breakdown of Hf(HI)NI2 already adsorbed on Hf/N-terminated HfN(100) into HfNI2* and HI* was studied in rev-vdW-DF2 (remark: freeing the products takes more than this barrier; a reactant or product has no intact minimum), where its Hf-I distance in the transition state (breaking bond) equals 3.70 Å, its magnitude of the transition state's imaginary frequency (rigid slab) equals 39 cm-1, its net Bader charge on the adsorbate in the transition state equals -1.01 e and its zero-point correction to the forward barrier equals 0.00 eV.